DFT results

[r2SCAN+rVV10] tetragonal Ga2SiS (I-42d, No. 122): ΔEf = -0.33 eV atom⁻¹
[r²SCAN] Ta3B2 (P4/mbm): ΔEf = -0.74 eV atom⁻¹
[r²SCAN] Y6CoBi2 (P-62m): ΔEf = -0.55 eV atom⁻¹
[r²SCAN] orthorhombic Y3In5 intermetallic (Cmcm, No. 63): ΔEf = -0.62 eV atom⁻¹
[r2SCAN+rVV10] monoclinic Ag2HgGeSe3S (Cm, No. 8): ΔEf = -0.23 eV atom⁻¹
[r²SCAN] wurtzite ZnS (P63mc): ΔEf = -0.98 eV atom⁻¹; vs experiment: ZnS (zincblende, F-43m): formation enthalpy -206 kJ/mol (298.15 K)
[r²SCAN] monoclinic Li2ZnGeO4 (Pc, No. 7): ΔEf = -2.04 eV atom⁻¹
[r²SCAN] monoclinic iron aluminum silicide Fe5Al4Si (C2/m, No. 12): ΔEf = -0.19 eV atom⁻¹
[HSE] Ni16Ti7SiO32 (P-43m): ΔEf = -2.22 eV atom⁻¹
[HSEsol] monoclinic ordered RbNa2SbTe0.125Se3.875 (Cm, No. 8): ΔEf = -0.87 eV atom⁻¹
[r²SCAN] monoclinic scandium hafnium silicide ScHf3Si4 (Pm, No. 6): ΔEf = -0.85 eV atom⁻¹
[HSEsol] Cu9Al27As17NSe18 (Pmm2): ΔEf = -0.70 eV atom⁻¹
[r²SCAN] orthorhombic NaCaYCdF8 (Pmmm, No. 47): ΔEf = -3.68 eV atom⁻¹
[r²SCAN] TiCrAs (P-62m): ΔEf = -0.62 eV atom⁻¹
[r2SCANh] tetragonal LuAg16Ga7Al8S32 (I-4, No. 82): ΔEf = -0.85 eV atom⁻¹
[r²SCAN] tetragonal yttrium copper silicide YCu9Si2 (I4_1/amd, No. 141): ΔEf = -0.22 eV atom⁻¹
[r2SCAN+rVV10] cubic yttrium aluminum selenide Y4AlSe3 (Pm-3m, No. 221): ΔEf = -1.66 eV atom⁻¹
[r²SCAN] orthorhombic SrPd5Sn3 intermetallic (Pnma, No. 62): ΔEf = -0.65 eV atom⁻¹
[r2SCAN+rVV10] cubic ordered Mg0.75Cd0.25Se (Pm-3m, No. 221): ΔEf = -1.25 eV atom⁻¹
[r²SCAN] monoclinic ordered Sr0.125Ca0.875VO2 (C2, No. 5): ΔEf = -2.69 eV atom⁻¹
[r²SCAN] inverse spinel Zn2SnO4 (Imma): ΔEf = -1.72 eV atom⁻¹
[r²SCAN] Mo16CoNi31 (Fmm2): ΔEf = -0.04 eV atom⁻¹
[r²SCAN] hexagonal niobium aluminum carbide Nb12Al3C8 (P6_3/mcm, No. 193), treated as non-magnetic: ΔEf = -0.66 eV atom⁻¹
[r²SCAN] cubic Ir7Pt intermetallic (Fm-3m, No. 225): ΔEf = 0.05 eV atom⁻¹